Simulation summary

Formula  System  Method  Remark  Result
hydroxylated wurtzite ZnO(0001), with 5.6 bridging OH per nm²  surface Zn atom (bonded to 3 O, and to O of the adsorbate; 1.4 Å below the adsorbate-free surface's top heavy atom) beside the adsorbed product of the step O-SnMe(NMe2)2* + H2O → O-SnMe(NMe2)(OH)* + HNMe2 (earlier: SnMe(NMe2)3 binds at O-H and loses NMe2 as HNMe2), coverage 0.92 per nm²  PBEsol ΔSCF on r2SCAN+rVV10 geometries  its lab check passed, but had no case like this; the slab has an unscreened polarization field; the slab's own field lowers the top's lines by roughly 0.2 eV against the substrate's; its calibration, in a metal, may not carry over; the product may have lower forms  Zn 2p3/2 core ionization energy (relative to the vacuum level of the surface with no adsorbate, calibrated using one experimental peak) 1024.14 eV
gas-phase addition pathway from Ta((CH₃)₃CN)(N(CH₃)₂)3 + SiH₄ to Ta((CH₃)₃CNH)(N(CH₃)₂)3(SiH₃)  -  transition-state theory with Eckart tunneling on ωB97M-V//ωB97X-D3(BJ)  not checked against measurements; may be far slower at low pressure  log10 rate constant (cm3 molecule-1 s-1, 100 °C, high-P limit) -30.1; log10 rate constant (cm3 molecule-1 s-1, 200 °C, high-P limit) -26.6; log10 rate constant (cm3 molecule-1 s-1, 300 °C, high-P limit) -24.3; log10 rate constant (cm3 molecule-1 s-1, 400 °C, high-P limit) -22.6